Computed values

| compound | case | method | remark | dissociation energy for release of a free H atom, defect charge q = 0 in both initial and final states [eV] | detachment energy of hydrogen as a free atom when the Fermi level lies at midgap of amorphous InGaZnO4 [eV] | energy required to remove the H atom to a free atom, with the Fermi level at the CBM of amorphous InGaZnO4 [eV] |
|---|---|---|---|---|---|---|
| N on O's site with added H near the interface of amorphous SiO2 on amorphous InGaZnO4 | 1.3 Å into the amorphous SiO2 from interface 1 | hybrid DFT (HSE06) | one site in one model; not checked against measurements | 5.03 | 5.03 | 4.31 |